Formula; Case; Theory; Remark; Result
amorphous multicomponent oxide with In, Ga and Zn cations in a mole ratio of 1:3:6; Zn atom (bonded to 4 O at 1.91 to 2.50 Å), quenched sample no. 6, free of defects; LAK on r2SCAN geometries; "such values missed their lab check; a learned potential made the glass"; C_Q (e²qQ/h) of ⁶⁷Zn 36.9 MHz
amorphous In-Ga-Zn oxide (In:Ga:Zn = 5:1:6); "Zn atom (neighbours O at 1.97, 1.99 and 2.05 Å; H at 1.64 Å; nearest metal Zn at 2.83 Å; 1.64 Å from the defect) at interstitial H (charge -1; as H on metal; nearest metals Zn at 1.6 Å, In at 2.0 Å, In at 3.3 Å, In at 3.3 Å and Zn at 3.4 Å)"; r2SCAN; "such values missed their lab check; a learned potential made the glass; usually not the lowest form at this charge"; "C_Q (e²qQ/h) of ⁶⁷Zn -15.8 MHz; electric field gradient asymmetry parameter 0.85"
amorphous GaZnO_x (Ga/Zn = 2/1); "Zn atom (bonded to 4 O; 3.29 Å from the defect) at interstitial H (charge -1; as H on metal; nearest metals Ga at 1.5 Å, Ga at 3.3 Å, Zn at 3.3 Å, Ga at 3.3 Å and Ga at 3.4 Å)"; LAK on r2SCAN geometries; "such values missed their lab check; a learned potential made the glass; usually not the lowest form at this charge; includes a lasting rearrangement of the glass"; C_Q (e²qQ/h) of ⁶⁷Zn 28.4 MHz
amorphous In-Ga-Zn oxide (In:Ga:Zn = 2:3:1); Zn atom (bonded to 5 O at 1.92 to 2.23 Å), defect-free, quenched sample 5; LAK on r2SCAN geometries; "such values missed their lab check; a learned potential made the glass"; C_Q (e²qQ/h) of ⁶⁷Zn 22.5 MHz
amorphous InZnO_x (In/Zn = 2/1); "Zn atom (bonded to 4 O; 2.60 Å from the defect) at interstitial H (charge -1; as a hydroxyl; nearest metals Zn at 2.4 Å, Zn at 2.6 Å, In at 2.7 Å, In at 2.8 Å and In at 2.8 Å)"; LAK on r2SCAN geometries; "such values missed their lab check; a learned potential made the glass; it may ionize in a larger cell; metals trap two of the electrons, and in HSE06 such forms are almost never as stable as charge +1"; C_Q (e²qQ/h) of ⁶⁷Zn -22.3 MHz
amorphous InGaZnO4 cooled from the melt at 3 K/ps; "Zn atom (bonded to 4 O; 3.36 Å from the defect) at interstitial H (charge +1; as a hydroxyl; nearest metals Ga at 2.3 Å, Ga at 2.6 Å, In at 2.8 Å, Zn at 2.9 Å and In at 3.0 Å)"; LAK on r2SCAN geometries; "such values missed their lab check; a learned potential made the glass; includes a lasting rearrangement of the glass"; C_Q (e²qQ/h) of ⁶⁷Zn 36.2 MHz
amorphous multicomponent oxide with In, Ga and Zn cations in a mole ratio of 3:1:1; "Zn atom (bonded to 5 O; 3.93 Å from the defect) at interstitial H (charge -1; as H on metal; nearest metals In at 1.8 Å, In at 2.3 Å, In at 2.7 Å, In at 3.0 Å and Ga at 3.2 Å)"; HSE06 on r2SCAN geometries; "such values missed their lab check; a learned potential made the glass; usually not the lowest form at this charge"; C_Q (e²qQ/h) of ⁶⁷Zn -25.5 MHz
amorphous InZnO_x (In/Zn = 1/2); "Zn atom (bonded to 4 O; 3.08 Å from the defect) at an O vacancy holding two H (charge 0; as two H on metals; the missing O was bonded to 1 In and 3 Zn; nearest metals Zn at 1.8 Å, In at 1.8 Å, Zn at 2.2 Å, Zn at 2.7 Å and In at 3.2 Å)"; HSE06 on r2SCAN geometries; "such values missed their lab check; a learned potential made the glass"; C_Q (e²qQ/h) of ⁶⁷Zn 11.6 MHz
amorphous Ga-Zn oxide (Ga:Zn = 1:5); "Zn atom (bonded to 5 O; to 4 O without the defect; 2.74 Å from the defect) at interstitial H (charge -1; as a hydroxyl; nearest metals Zn at 2.5 Å, Zn at 2.6 Å, Zn at 2.7 Å, Zn at 2.8 Å and Zn at 2.9 Å)"; LAK on r2SCAN geometries; "such values missed their lab check; a learned potential made the glass; metals trap two of the electrons, and in HSE06 such forms are almost never as stable as charge +1; includes a lasting rearrangement of the glass"; C_Q (e²qQ/h) of ⁶⁷Zn 22.2 MHz
amorphous InZnO_x (In/Zn = 1/5); "Zn atom (bonded to 4 O; 3.51 Å from the defect) at an O vacancy holding one H (charge -1; as H on metal; the missing O was bonded to 1 In and 3 Zn; nearest metals Zn at 1.9 Å, Zn at 2.0 Å, Zn at 2.1 Å, In at 2.6 Å and Zn at 3.1 Å)"; HSE06 on r2SCAN geometries; "such values missed their lab check; a learned potential made the glass; metals trap two of the electrons, and in HSE06 such forms are almost never as stable as charge +1"; C_Q (e²qQ/h) of ⁶⁷Zn 19.4 MHz
amorphous GaZnO_x (Ga/Zn = 1/2); "Zn atom (bonded to 3 O; to 4 O without the defect; 1.61 Å from the defect) at an O vacancy (charge 0; the missing O was bonded to 1 Ga and 3 Zn; nearest metals Zn at 1.6 Å, Zn at 1.7 Å, Ga at 1.8 Å, Zn at 2.3 Å and Zn at 3.5 Å)"; LAK on r2SCAN geometries; "such values missed their lab check; a learned potential made the glass; the sign means little, as η is near 1"; C_Q (e²qQ/h) of ⁶⁷Zn 16.5 MHz
amorphous Ga-Zn oxide (Ga:Zn = 5:1); "Zn atom (bonded to 4 O; 3.57 Å from the defect) at an O vacancy holding two H (charge +2; as one H on metal and a hydroxyl; the missing O was bonded to 3 Ga; nearest metals Ga at 1.8 Å, Ga at 2.0 Å, Ga at 2.2 Å, Ga at 3.1 Å and Zn at 3.6 Å)"; HSE06 on r2SCAN geometries; "such values missed their lab check; a learned potential made the glass"; C_Q (e²qQ/h) of ⁶⁷Zn -26.6 MHz
amorphous InZnO_x (In/Zn = 1/3); "Zn atom (bonded to 4 O; 3.20 Å from the defect) at an O vacancy (charge 0; the missing O was bonded to 2 In and 1 Zn; nearest metals Zn at 1.2 Å, In at 1.9 Å, In at 2.1 Å, Zn at 3.2 Å and Zn at 3.4 Å)"; r2SCAN; "such values missed their lab check; a learned potential made the glass"; "C_Q (e²qQ/h) of ⁶⁷Zn -25.5 MHz; electric field gradient asymmetry parameter 0.83"
amorphous In-Ga-Zn oxide (In:Ga:Zn = 1:1:4); "Zn atom (bonded to 4 O; 2.53 Å from the defect) at interstitial H (charge -1; as a hydroxyl; nearest metals Zn at 2.3 Å, Zn at 2.5 Å, Zn at 2.5 Å, Zn at 2.6 Å and Ga at 2.9 Å)"; LAK on r2SCAN geometries; "such values missed their lab check; a learned potential made the glass; it may ionize in a larger cell; metals trap two of the electrons, and in HSE06 such forms are almost never as stable as charge +1; includes a lasting rearrangement of the glass"; C_Q (e²qQ/h) of ⁶⁷Zn 27.0 MHz
amorphous GaZnO_x (Ga/Zn = 1/1); Zn atom (bonded to 5 O at 1.98 to 2.25 Å), quenched sample no. 4, free of defects; r2SCAN with semicore states; "such values missed their lab check; a learned potential made the glass"; C_Q (e²qQ/h) of ⁶⁷Zn 14.0 MHz
amorphous In-Ga-Zn oxide (In:Ga:Zn = 2:1:3); Zn atom (bonded to 4 O at 1.94 to 2.02 Å), defect-free, quenched sample 3; LAK on r2SCAN geometries; "such values missed their lab check; a learned potential made the glass"; C_Q (e²qQ/h) of ⁶⁷Zn 21.4 MHz
amorphous InZnO_x (In/Zn = 1/1); "Zn atom (bonded to 4 O; 2.78 Å from the defect) at interstitial H (charge -1; as a hydroxyl; nearest metals Zn at 2.5 Å, In at 2.6 Å, In at 2.8 Å, Zn at 2.8 Å and In at 3.5 Å)"; HSE06 on r2SCAN geometries; "such values missed their lab check; a learned potential made the glass; it may ionize in a larger cell; metals trap two of the electrons, and in HSE06 such forms are almost never as stable as charge +1; includes a lasting rearrangement of the glass"; C_Q (e²qQ/h) of ⁶⁷Zn -23.7 MHz
amorphous multicomponent oxide with In, Ga and Zn cations in a mole ratio of 1:2:1; "Zn atom (bonded to 4 O; 2.35 Å from the defect) at interstitial H (charge +1; as a hydroxyl; nearest metals Zn at 2.4 Å, Ga at 2.4 Å, In at 2.6 Å, In at 2.6 Å and In at 2.7 Å)"; r2SCAN; "such values missed their lab check; a learned potential made the glass"; "C_Q (e²qQ/h) of ⁶⁷Zn 24.8 MHz; electric field gradient asymmetry parameter 0.35"
amorphous In-Ga-Zn oxide (In:Ga:Zn = 1:1:2); "Zn atom (bonded to 4 O; 2.71 Å from the defect) at interstitial H (charge -1; as a hydroxyl; nearest metals Zn at 2.4 Å, Zn at 2.5 Å, Zn at 2.6 Å, Zn at 2.7 Å and In at 2.8 Å)"; HSE06 on r2SCAN geometries; "such values missed their lab check; a learned potential made the glass; it may ionize in a larger cell; metals trap two of the electrons, and in HSE06 such forms are almost never as stable as charge +1"; C_Q (e²qQ/h) of ⁶⁷Zn 6.7 MHz
amorphous In-Ga-Zn oxide (In:Ga:Zn = 1:4:1); Zn atom (bonded to 5 O at 1.89 to 2.34 Å), defect-free, quenched sample 5; r2SCAN with semicore states; "such values missed their lab check; a learned potential made the glass"; C_Q (e²qQ/h) of ⁶⁷Zn -27.0 MHz
amorphous multicomponent oxide with In, Ga and Zn cations in a mole ratio of 1:3:2; "Zn atom (bonded to 4 O; to 5 O without the defect; 3.80 Å from the defect) at an O vacancy (charge 0; the missing O was bonded to 1 Ga and 3 Zn; nearest metals Zn at 1.2 Å, Ga at 1.4 Å, Zn at 3.0 Å, Zn at 3.2 Å and Ga at 3.2 Å)"; r2SCAN; "such values missed their lab check; a learned potential made the glass; includes a lasting rearrangement of the glass"; "C_Q (e²qQ/h) of ⁶⁷Zn 28.5 MHz; electric field gradient asymmetry parameter 0.42"
amorphous InZnO_x (In/Zn = 5/1); Zn atom (bonded to 4 O at 1.94 to 2.07 Å), quenched sample no. 3, free of defects; r2SCAN with semicore states; "such values missed their lab check; a learned potential made the glass"; C_Q (e²qQ/h) of ⁶⁷Zn -13.8 MHz
amorphous multicomponent oxide with In, Ga and Zn cations in a mole ratio of 4:1:1; "Zn atom (bonded to 4 O; 3.96 Å from the defect) at an O vacancy holding one H (charge +1; as H on metal; the missing O was bonded to 2 In and 1 Ga; nearest metals Ga at 1.7 Å, In at 2.4 Å, In at 2.6 Å, In at 3.3 Å and In at 3.6 Å)"; r2SCAN; "such values missed their lab check; a learned potential made the glass"; "C_Q (e²qQ/h) of ⁶⁷Zn 9.0 MHz; electric field gradient asymmetry parameter 0.59"
amorphous multicomponent oxide with In, Ga and Zn cations in a mole ratio of 3:2:1; "Zn atom (bonded to 3 O and 1 H; to 4 O without the defect; 1.82 Å from the defect) at an O vacancy holding two H (charge +2; as one H on metal and a hydroxyl; the missing O was bonded to 2 In, 1 Ga and 1 Zn; nearest metals Zn at 1.8 Å, Ga at 1.9 Å, In at 2.8 Å, In at 2.8 Å and In at 3.2 Å)"; HSE06 on r2SCAN geometries; "such values missed their lab check; a learned potential made the glass"; C_Q (e²qQ/h) of ⁶⁷Zn 22.8 MHz